DFT results

orthorhombic Sn$_{4}$IrNi$_{3}$La$_{2}$ [C222, no. 21], Pb$_{Sn}$ defect (site 2 of 3), substitution level 1/12
functional: r2SCAN
substitution energy: 0.69 eV

hexagonal Zr$_{2}$N$_{2}$Te [P6$_{3}$/mmc, no. 194], Cl$_{Te}$ defect, substitution level 1/6
functional: HSE06
remark: doubtful: it includes the strain energy of another functional's geometry
substitution energy: -1.11 eV

B20 NiSi, In$_{Si}$ defect, substitution level 1/16
functional: optB88-vdW
remark: doubtful: it includes the strain energy of another functional's geometry
substitution energy: 0.64 eV

triclinic Cu$_{13}$Au$_{2}$ [P$\bar{1}$, no. 2], Li$_{Au}$ defect, substitution level 1/4
functional: LDA
remark: doubtful: it includes the strain energy of another functional's geometry
substitution energy: -0.32 eV

orthorhombic Al$_{5}$Ag$_{2}$Sr [Immm, no. 71], Cd$_{Ag}$ defect, substitution level 1/8
functional: BEEF-vdW
remark: doubtful: it includes the strain energy of another functional's geometry
substitution energy: 0.61 eV

B2 CoAl [Pm-3m], Si substituting for Al, 1 in 16
functional: rev-vdW-DF2
remark: doubtful: it includes the strain energy of another functional's geometry
substitution energy: 0.15 eV

monoclinic Zn$_{5}$Ag$_{7}$Sr [C2, no. 5], Cd$_{Zn}$ defect (next to 6 Ag and 4 Zn), substitution level 1/10
functional: PBEsol
substitution energy: 0.06 eV

tetragonal AuY$_{8}$Ge$_{5}$ [I$\bar{4}$, no. 82], Ga$_{Ge}$ defect (site 1 of 2), substitution level 1/10
functional: r2SCAN
substitution energy: 1.13 eV

trigonal In$_{2}$Se [P$\bar{3}$m1, no. 164], Cd$_{In}$ defect, substitution level 1/18
functional: SevenNet-0 (machine-learned potential)
substitution energy: -0.08 eV

tetragonal Al$_{4}$NiIr$_{2}$Ru [P4mm, no. 99], Cu$_{Ir}$ defect (14-fold site), substitution level 1/8
functional: r2SCAN
substitution energy: 1.82 eV

SnGe6Si [I-4], Al substituting for Ge (site 2 of 3), 1 in 24
functional: LDA
remark: doubtful: it includes the strain energy of another functional's geometry
substitution energy: 0.33 eV

triclinic In$_{2}$ZnS$_{2}$Se$_{2}$ [P1, no. 1], Cu$_{Zn}$ defect, substitution level 1/5
functional: LDA
remark: doubtful: it includes the strain energy of another functional's geometry
substitution energy: 1.65 eV

wurtzite AlN [P6$_{3}$mc, no. 186], Ru$_{Al}$ defect, substitution level 1/36
functional: PBEsol
substitution energy: 6.74 eV

monoclinic Al$_{2}$GaYN$_{4}$ [Pm, no. 6], Ge$_{Ga}$ defect, substitution level 1/4
functional: HSE06
substitution energy: 2.26 eV

keatite (SiO2) [P43212], Zn substituting for Si (site 1 of 2), 1 in 12
functional: r2SCAN
substitution energy: 9.38 eV

tetragonal InAgMg$_{2}$Te$_{4}$ [I$\bar{4}$2m, no. 121], Ga$_{In}$ defect, substitution level 1/4
functional: HSE06
remark: doubtful: it includes the strain energy of another functional's geometry
substitution energy: 0.12 eV

rhombohedral CoFe$_{3}$Nb$_{2}$ [R$\bar{3}$m, no. 166], Ru$_{Fe}$ defect, substitution level 1/12
functional: PBEsol
substitution energy: 0.21 eV

monoclinic ordered PbSe$_{0.5}$Te$_{0.5}$ [Pm, no. 6], Br$_{Te}$ defect (site 2 of 3), substitution level 1/6
functional: PET-OMat-S (machine-learned potential)
substitution energy: -0.63 eV

triclinic BiPd$_{2}$O$_{4}$ [P$\bar{1}$, no. 2], Pb$_{Pd}$ defect (site 3 of 4), substitution level 1/8
functional: LDA
remark: doubtful: it includes the strain energy of another functional's geometry
substitution energy: -0.14 eV

tetragonal PdCo$_{2}$Si$_{2}$ [P4/mbm, no. 127], Bi$_{Si}$ defect, substitution level 1/12
functional: MACE-MPA-0 (machine-learned potential)
substitution energy: 3.28 eV

triclinic TaBiO$_{4}$, Li$_{Bi}$ defect (site 2 of 2), substitution level 1/4
functional: r2SCAN
substitution energy: 1.67 eV

Cr3Si-type Nb$_{3}$Si, Mg$_{Nb}$ defect, substitution level 1/24
functional: OFR2
remark: doubtful: it includes the strain energy of another functional's geometry
substitution energy: 0.89 eV

LiNb3O8 [Cmcm], Pt substituting for Li, 1 in 4
functional: r2SCAN
substitution energy: 5.17 eV

rutile GeO$_{2}$, Cu$_{Ge}$ defect, substitution level 1/8
functional: r2SCAN
remark: doubtful
substitution energy: 5.36 eV

trigonal Sn$_{2}$Pb$_{4}$Se$_{5}$Te [P3m1, no. 156], In$_{Pb}$ defect (site 1 of 4), substitution level 1/12
functional: r2SCAN
substitution energy: 0.54 eV

trigonal Ni$_{2}$HfAs$_{2}$ [P$\bar{3}$m1, no. 164], Pt$_{Ni}$ defect, substitution level 1/12
functional: HSE06
remark: doubtful: it includes the strain energy of another functional's geometry
substitution energy: 0.06 eV

AuAg4Ga [Amm2], Al substituting for Ga, 1 in 6
functional: PET-MAD-S 1.6 (machine-learned potential)
substitution energy: -0.11 eV

rhombohedral Mo$_{2}$NbHf$_{3}$N$_{6}$ [R3, no. 146], Zr$_{Hf}$ defect (site 3 of 3), substitution level 1/12
functional: r2SCAN+D3(BJ)
substitution energy: 0.01 eV

cubic CuIrMo$_{6}$ [Pm$\bar{3}$, no. 200], Ag$_{Cu}$ defect, substitution level 1/4
functional: r2SCAN+SOC
substitution energy: 1.03 eV

tetragonal Al$_{3}$Fe [P4$_{2}$/mnm, no. 136], Ru$_{Fe}$ defect, substitution level 1/8
functional: mBEEF
substitution energy: -0.92 eV

Al$_{5}$Lu$_{3}$O$_{12}$ garnet, Hf$_{Lu}$ defect, substitution level 1/12
functional: AM05
remark: doubtful: it includes the strain energy of another functional's geometry
substitution energy: 2.29 eV

Au4InBiSb2 [I4/mmm], Ag substituting for Bi, 1 in 4
functional: r2SCAN+SOC
remark: doubtful
substitution energy: 0.25 eV